- fluorinated bixbyite Y$_2$O$_3$(111) slab with 3.1 bridge-site F atoms per nm² of surface, surface Y atom (bonded to 5 O; 1.1 Å below the surface's top heavy atom; one of 3 alike): HSE06 ΔSCF on r2SCAN+rVV10 geometries (remark: its lab check passed, but had no case like this; its calibration, in a metal, may not carry over; less sure for a transition metal in a compound) Y 3d5/2 CEBE (vs. vacuum, calibrated to one measured line) 161.09 eV